{"compound": "MgO", "space_group": "Fm-3m", "system": "B on Mg's site next to a vacancy of O, charge 0, spin 1/2, about Cs symmetry, nucleus: O with 6 Mg at 2.09 to 2.18 Å, 4.55 Å from the atom with the most spin, mean of 2 alike", "method": "HSE06", "net p spin on the atom (in its PAW sphere) [electrons]": 0.006}
{"compound": "α-cristobalite SiO2(101) slab bearing 4.9 single silanols (≡Si-OH) per square nanometer of surface", "system": "band of the antisymmetric deformation of CH3 bonded to Si (6 modes per cell) at the reacting site before the step O-SiMe3* + AlMe2(OiPr) → O-AlMe(OiPr)* + SiMe4 (earlier: SiMe3(NMe2) binds at O-H and loses NMe2 as HNMe2), cell area 1.6 nm²", "method": "PBEsol", "remark": "not checked against measurements; rough, from few k-points", "infrared intensity (per cell, summed over both in-plane directions) [km/mol]": 6.5}
{"compound": "amorphous oxide of Ga and Zn in the atomic ratio 5:1", "system": "Ga atom (bonded to 5 O; 3.30 Å from the defect) at an O vacancy holding one H (charge +1; as H on metal; the missing O was bonded to 3 Ga; nearest metals Ga at 1.7 Å, Ga at 2.3 Å, Ga at 2.5 Å, Ga at 2.9 Å and Ga at 3.3 Å)", "method": "HSE06 on r2SCAN geometries", "remark": "such values missed their lab check; a learned potential made the glass", "quadrupole coupling C_Q of ⁷¹Ga [MHz]": 20.9}
{"compound": "amorphous Ga-Zn oxide (Ga:Zn = 2:1)", "system": "48 Ga atoms, defect-free, quenched sample 8", "method": "r2SCAN with semicore states", "remark": "such values missed their lab check; a learned potential made the glass", "mean size of the quadrupole coupling C_Q of ⁷¹Ga (over all) [MHz]": 16.4, "mean size of the quadrupole coupling C_Q of ⁷¹Ga (over the 38 bonded to 4 O) [MHz]": 17.2, "mean size of the quadrupole coupling C_Q of ⁷¹Ga (over the 10 bonded to 5 O) [MHz]": 13.4}
{"compound": "(0001)-oriented α-Al2O3 with its surface hydroxylated to 15.3 bridging OH per nm²", "system": "C atom (bonded to 3 H and C; one of 3 alike) of intact adsorbed Ta(NtBu)(NMe2)3, 0.73 nm⁻² coverage", "method": "r2SCAN ΔSCF on r2SCAN+rVV10 geometries", "remark": "its lab check passed, but had no case like this", "core-level C 1s binding energy (from the vacuum level of the adsorbate-free surface, calibrated to one measured line) [eV]": 288.82}
{"compound": "hydroxylated anatase-phase TiO2 (001), terminal OH site density 4.7 per nm²", "system": "reaction O-H* + TiI4 → O-TiI3* + HI (first ligand exchange), 1.28 nm² surface cell", "method": "rev-vdW-DF2//r2SCAN+rVV10", "remark": "not checked against measurements", "reaction energy (from the separated reactants to the separated products) [eV]": -0.10, "reaction energy (from the separated reactants to the separated products, at the best site found) [eV]": -0.39, "reaction energy (from the separated reactants to the adsorbed products, before desorption) [eV]": -0.50, "desorption energy of the gaseous product [eV]": 0.40}
{"compound": "amorphous In-Ga-Zn oxide (In:Ga:Zn = 1:3:6)", "system": "Ga atom (bonded to 4 O; 3.85 Å from the defect) at an O vacancy (charge +2; the missing O was bonded to 1 Ga and 2 Zn; nearest metals Zn at 2.3 Å, Zn at 2.4 Å, Ga at 2.5 Å, Zn at 2.9 Å and Ga at 3.0 Å)", "method": "LAK on r2SCAN geometries", "remark": "such values missed their lab check; a learned potential made the glass", "quadrupole coupling C_Q of ⁷¹Ga [MHz]": 28.7}
{"compound": "gas-phase protolysis Ti(N(CH3)2)2Cl2 + HI → Ti(N(CH3)2)Cl2I + HN(CH3)2", "method": "ωB97M-V//ωB97X-D3(BJ)", "remark": "this method missed its lab check on activation energies", "activation enthalpy at 298 K (from separated reactants, singlet path) [kJ/mol]": -10.5}
{"compound": "tetragonal Ti2CN", "space_group": "I4_1/amd", "system": "In on the C site, ordered alloy", "method": "PBEsol on r2SCAN geometries", "remark": "not checked against measurements", "solution energy (against bulk In and diamond) [eV]": 8.13}
{"compound": "amorphous hydrogenated silicon-rich nitride (SiN:H) with 13 atomic percent hydrogen (simulation cell Si52N56H16)", "system": "reaction Si-H + HBr → Si-Br + H2 of one molecule with one Si-H bond, lowest among the bonds of this kind examined", "method": "rev-vdW-DF2 on r2SCAN+rVV10 geometries", "remark": "the same calculation in r2SCAN+rVV10 missed its lab check on reaction energies; the glass is a bond-switching model", "reaction energy (from the free gas and the empty glass, with the by-product removed to the gas, negative if favourable) [eV]": -1.39}
{"compound": "Al(CH3)2Cl adsorbed on Al-terminated Al3Ti(110) precovered with 3.6 N(CH3)2 per nm²", "system": "1.4 nm² cell", "method": "rev-vdW-DF2", "remark": "an adsorbed state may be short-lived", "Al-C bond length within the adsorbate [Å]": 1.95, "Al-Cl bond length within the adsorbate [Å]": 2.14}
{"compound": "Mg-Si co-doped wurtzite Al0.67Sc0.33N with 2.08% Mg and 2.08% Si on the cation sites", "system": "zero stress, one Al30Sc16SiMgN48 SQS supercell, coherent switching path through the planar layered-hexagonal structure", "method": "HSE06 on r2SCAN+rVV10 geometries", "remark": "not checked against measurements", "switching barrier [meV per formula unit]": 82.6}
{"compound": "clean GaAs(110)", "system": "F atom (in F3S, which has no bond to the surface; bonded to S; F-S 1.53 Å) of reacted SF6 (split into F3S (with no bond to the surface) and 3 × F (on Ga)), 0.74 nm⁻² coverage", "method": "r2SCAN ΔSCF on r2SCAN+rVV10 geometries", "remark": "not checked against measurements; other products may be lower; less sure, as electrons probably drifted into a level that the hole pulls down; a charge-transfer final state, so the main line may lie higher", "core-level F 1s binding-energy shift (relative to F bonded to S in gaseous SF6) [eV]": -1.47, "final-state (screening) part of the F 1s shift (relative to F bonded to S in gaseous SF6) [eV]": -2.80}
{"compound": "a shorted capacitor of polar (Pca21) Hf0.5Zr0.5O2 (111) between Pt(111) electrodes", "system": "6 cation planes thick, ordered alloy, fcc Pt strained to fit the film, abrupt single-domain model, polarization counted from cubic fluorite, with 1/2 O removed for each outermost cation at its top interface, polarized toward the top interface", "method": "RPBE on r2SCAN+rVV10 geometries", "remark": "not checked against measurements; an electrode reconstructed; an electrode reconstructed in the reference capacitor", "shift of the top interface's electron barrier from the stoichiometric interface's [eV]": -0.21}
{"compound": "hydroxylated β-Ga2O3(010), with 5.8 terminal OH and 5.8 bridging OH per nm²", "system": "reaction O-ZnMe* + H2O → O-Zn(OH)* + CH4 (co-reactant's ligand exchange; following O-H* + ZnMe2 → O-ZnMe* + CH4; the grafted Zn is bonded to one O and two OH of the surface), 1.37 nm² cell", "method": "ωB97M-V//r2SCAN+rVV10", "remark": "r2SCAN+rVV10 missed its lab check on barriers", "activation barrier (from the adsorbed state) [eV]": 1.21, "transition-state energy (relative to the separated reactants) [eV]": 0.44, "reverse barrier (from the adsorbed products) [eV]": 0.66}
{"compound": "gaseous BMe2(SiMe3)⁺", "system": "doublet, cation of: dimethyl(trimethylsilyl)borane", "method": "ωB97X-D3(BJ)", "B-C distance (center to ligand) [Å]": 1.532, "B-Si distance [Å]": 2.346, "C-B-C angle [degrees]": 141, "smallest C-B-Si angle [degrees]": 109, "largest C-B-Si angle [degrees]": 110}
{"compound": "amorphous oxide of In and Zn in the atomic ratio 1:3", "system": "O atom (bonded to 1 In and 3 Zn; 3.81 Å from the defect) at an O vacancy holding two H (charge +2; as one H on metal and a hydroxyl; the missing O was bonded to 3 In and 1 Zn; nearest metals Zn at 1.7 Å, In at 2.0 Å, In at 2.6 Å, In at 3.0 Å and In at 3.6 Å)", "method": "r2SCAN", "remark": "such values missed their lab check; a learned potential made the glass; the sign means little, as η is near 1", "quadrupole coupling C_Q of ¹⁷O [MHz]": 1.59, "field-gradient asymmetry η": 0.99}
{"compound": "wurtzite AlN(0001) thin film sandwiched between HfN(110) electrodes under short-circuit conditions", "system": "t_FE = 8 cation layers, B1-HfN strained to the FE lattice, abrupt monodomain model, layer 1 at the interface P points away from", "method": "r2SCAN+rVV10", "remark": "not checked against measurements", "out-of-plane polar cation-anion offset in cation plane 1 [Å]": 0.59, "out-of-plane polar cation-anion offset in cation plane 2 [Å]": 0.56, "out-of-plane polar cation-anion offset in cation plane 3 [Å]": 0.57, "out-of-plane polar cation-anion offset in cation plane 4 [Å]": 0.57, "out-of-plane polar cation-anion offset in cation plane 5 [Å]": 0.57, "out-of-plane polar cation-anion offset in cation plane 6 [Å]": 0.57}
{"compound": "reaction cyclo[CH2CH2CH2CH2CH2CH2CH2CH]* → cyclo[CH2CH2CH2CH2CH2CH2CHCH]* + H* on Al/Cu-terminated η2-CuAl(001) (axes b < c < a)", "method": "r2SCAN+rVV10//rev-vdW-DF2", "remark": "the same calculation in rev-vdW-DF2 missed its lab check", "activation barrier from the adsorbed reactant [eV]": 1.09}
{"compound": "La_Al point defect close to the interface of amorphous Al2O3 on amorphous InGa3Zn2O8", "system": "0.4 Å into the amorphous InGa3Zn2O8 from interface 1, at a site bonded to 5 O, Fermi level at the VBM of amorphous InGa3Zn2O8, against double hcp La and fcc Al", "method": "HISS", "remark": "one site in one model; includes a wider rearrangement of the stack; not converged with the cell's size; a hybrid's energy for a metal is a doubtful reference; not checked against measurements", "formation energy (charge +2) [eV]": -3.08}
{"compound": "cubic Y2O3", "space_group": "Ia-3", "system": "Sn on the Y site, Y site in a shell of 6 O, mean radius 2.28 Å, charge states 0 and -1 with net moments of 1 μB and 0 μB respectively", "method": "HISS", "remark": "one charge is never the lowest (negative U); this method missed its lab check", "transition level above valence band (0/-1) [eV]": 4.19, "transition level below conduction band (0/-1) [eV]": 2.23}
{"compound": "InP", "space_group": "P63mc", "system": "wurtzite structure, in shear on (10-10) along [-12-10], other stresses relaxed", "method": "r2SCAN", "true shear stress (at 21% shear strain) [GPa]": 5.42, "true shear stress (at 24.5% shear strain) [GPa]": 5.73, "true shear stress (at 28% shear strain) [GPa]": 5.89, "true shear stress (at 31.5% shear strain) [GPa]": 5.85, "true shear stress (at 35% shear strain) [GPa]": 5.35}
{"compound": "[Sn(C6H4O2)(H2O)2] = [Sn(C6H4O2)(OH)]⁻ + H2O + H⁺ in water", "system": "ligand, in any protonation state: catecholate", "method": "ωB97M-V/SMD//B3LYP-D4 with 12 explicit outer waters", "remark": "this method missed its lab check; the method's mean absolute error on like measurements is 1.6 log units", "pKa at 25 °C": 6.7, "standard Gibbs energy of reaction at 25 °C [kJ/mol]": 38.0}
{"compound": "ordered Hf0.5Zr0.5O2", "space_group": "Pc", "system": "Au on the Hf site, spin-polarized, total moment 0 μB at charge state -3 and 1 μB at charge state -4", "method": "r2SCAN", "remark": "it has rearranged away from the named sites; one charge is never the lowest (negative U); the host also self-traps holes; from an extrapolated curve; such barriers missed their lab check, and real ones can be far lower", "Marcus capture barrier (hole capture at charge -4) [eV]": 1.29}
{"compound": "MoC", "space_group": "P-6m2", "system": "dissolved Au, rich limits set by the pure elements or spontaneous vacancies, ignoring other compounds", "method": "RPBE on r2SCAN geometries", "remark": "the same calculation in r2SCAN missed its lab check; this route is in doubt", "equilibrium activation energy of diffusion by C vacancies, from its most stable site (Mo-rich) [eV]": 6.70, "equilibrium activation energy of diffusion by C vacancies, from its most stable site (C-rich) [eV]": 7.80}
{"compound": "Sb_Mo in MoSi2(10-11) (hexagonal, Si termination, site depth 4.6 Å)", "method": "r2SCAN+rVV10 on rescaled rev-vdW-DF2 geometries", "remark": "the same calculation in rev-vdW-DF2 missed its lab check on pure metals", "substitution energy (Sb taken from gaseous SbH3 minus 3/2 H2, Mo returned to solid Mo) [eV]": 4.97}
{"compound": "vapor-phase conversion of NbBr5 to Nb(CH3N(CH3)NH)Br4 by protonolysis with (CH3)2NNH2 (byproduct HBr)", "method": "PBE0-D3(BJ)//ωB97X-D3(BJ)", "remark": "the same calculation in ωB97M-V missed its lab check on activation energies", "activation enthalpy at 298 K (from separated reactants, singlet path) [kJ/mol]": -21.2}
{"compound": "HfO2 (amorphous, 6.7 surface OH per nm²)", "system": "C atom (bonded to 3 H and Al; one of 2 alike) of intact adsorbed AlHMe2, 0.84 nm⁻² coverage", "method": "HSE06 ΔSCF on r2SCAN+rVV10 geometries", "remark": "not checked against measurements; one small patch, and a learned potential made the glass", "core-level C 1s binding-energy shift (relative to C bonded to 3 H and Al in gaseous AlHMe2) [eV]": -1.93}
{"compound": "gas-phase reaction Ru(cyclo[CHCHCHCHN])(EtCp) + SiH(OSiH3)3 → RuH(cyclo[CHCHCHCHN]) + Si(OSiH3)3(cyclo[C(CH2CH3)CHCHCHCH])", "system": "second reactant: a molecular model of a hydride; surface modeled: silica", "method": "PBE0-D3(BJ)//ωB97X-D3(BJ)", "remark": "not checked against measurements", "reaction enthalpy at 298 K [kJ/mol]": 333.3}
{"compound": "interface-adjacent O vacancy for o-HfO2(100) on a-SiO2", "system": "d = 0.7 Å from interface 1, in the o-HfO2 region", "method": "TASK", "remark": "one site in one model; the same calculation in HSE06 missed its lab check", "transition level above valence band of orthorhombic HfO2 (0/-1) [eV]": 5.27, "transition level above valence band of orthorhombic HfO2 (-1/-2) [eV]": 5.74}
{"compound": "orthorhombic RhSi", "space_group": "Pnma", "system": "Mn_i diffusion, lattice parameters b < a < c", "method": "RPBE on r2SCAN geometries", "magnetic moment of Mn (in the lowest state) [μB]": 2.15}
{"compound": "4H-SiC", "system": "H–P complex (H_i–P_C), quasi-cubic (k) C site, total magnetic moment 1 μB for q = +1 and 0 μB for q = 0, metastable configuration for q = +1", "method": "DD-r2SCAN", "remark": "one charge is never the lowest (negative U)", "transition level above valence band (+1/0) [eV]": 0.54, "transition level below conduction band (+1/0) [eV]": 2.97}